Calculated properties

| Formula | Symmetry | System | Functional | Remark | Result |
|---|---|---|---|---|---|
| baddeleyite-type HfO$_{2}$ | - | complex of a H interstitial defect and a substitutional W impurity at the Hf site, M$_{tot}$ = 1 μ_B at q = -2, M$_{tot}$ = 0 μ_B at q = -3 | r²SCAN | such energies were too low in their lab check | vertical photoionization energy for electron emission from charge state -3 1.02 eV |
| hexagonal La$_{2}$O$_{3}$ | P$\bar{3}$m1, #164 | substitutional Ti impurity at the La site, M$_{tot}$ = 0 μ_B at q = -1, M$_{tot}$ = 1 μ_B at q = -2 | HISS | the spin is unsure; a lower electronic state was found; such values missed their lab check | vertical photoionization energy for electron emission from charge state -2 1.59 eV |
| cubic In$_{2}$O$_{3}$ | - | substitutional Os impurity at the In site, In site with 6 O ligands, mean bond length 2.18 Å, net spin moment 2 μB when the charge is +3 and 3 μB when it is +2, metastable geometry at charge +3 | DD-r²SCAN | the host also self-traps holes; such values missed their lab check | vertical absorption energy for exciting a valence band electron to the defect at charge +3 1.50 eV |
| ordered Hf$_{0.5}$Zr$_{0.5}$O$_{2}$ | Pc, #7 | complex of a H interstitial defect and a substitutional Ta impurity at the Hf site, μ$_{tot}$(q = +1) = 1 μB, μ$_{tot}$(q = 0) = 0 μB, q = +1 in a metastable atomic configuration | HISS | one charge is never the lowest (negative U); a lower electronic state was found; such values missed their lab check | vertical photoionization energy for electron emission from charge state 0 5.54 eV |
| 4H-SiC | - | complex of a H interstitial defect and the Si vacancy, at a cubic (k) Si lattice site, total spin moment 1 μB in the -2 charge state and 0 μB in the -3 charge state | r²SCAN | such energies were too low in their lab check | vertical photoionization energy for electron emission from charge state -3 0.65 eV; vertical photoluminescence energy for hole capture at charge -3 1.96 eV |
| alpha-Al$_{2}$O$_{3}$ | - | complex of a H interstitial defect and a substitutional Zn impurity at the Al site, μ$_{tot}$(q = 0) = 0 μB, μ$_{tot}$(q = -1) = 1 μB, q = -1 in a metastable atomic configuration | DD-r²SCAN | one charge is never the lowest (negative U); such values missed their lab check | vertical photoionization energy for electron emission from charge state -1 7.18 eV; vertical photoluminescence energy for hole capture at charge -1 2.97 eV |
| anatase TiO$_{2}$ | I4$_{1}$/amd, #141 | substitutional Mg impurity at the Ti site, M$_{tot}$ = 1 μ_B at q = -1, M$_{tot}$ = 0 μ_B at q = -2 | HSE | one charge is never the lowest (negative U); the host also self-traps holes; such energies were too low in their lab check | vertical absorption energy for exciting a valence band electron to the defect at charge -1 2.54 eV |
| beta-Si$_{3}$N$_{4}$ | - | complex of a substitutional Ti impurity at the Si site and a substitutional C impurity at the Si site, μ$_{tot}$(q = -1) = 1 μB, μ$_{tot}$(q = -2) = 0 μB, q = -2 in a metastable atomic configuration | r²SCAN | it has rearranged away from the named sites; a lower electronic state was found; such energies were too low in their lab check | vertical photoionization energy for electron emission from charge state -2 2.90 eV; vertical photoluminescence energy for hole capture at charge -2 2.09 eV |